First-principles data

hybrid DFT (HSE06) predicts that the antimony–vacancy pair (E center) (VSi–SbSi) in Si (charge 0, spin 1/2, about Cs symmetry, nucleus: Si with 3 Si at 2.34 to 2.35 Å and 1 Sb at 2.59 Å, 6.02 Å from the atom with the most spin) (remark: the ground state is unsure; the isotropic part lacks core polarization) has a ²⁹Si a_iso of -16.6 MHz and a ²⁹Si anisotropic hyperfine parameter b (with A∥ = a + 2b) of -4.99 MHz.